{"compound": "TcP3(100) grown on ZnO(10-10)", "method": "r²SCAN+rVV10", "work per unit area to separate the interface into two free surfaces [J/m²]": 1.52, "shortest nearest-neighbor distance across the interface [Å]": 1.70, "interface dipole barrier [eV]": 0.578}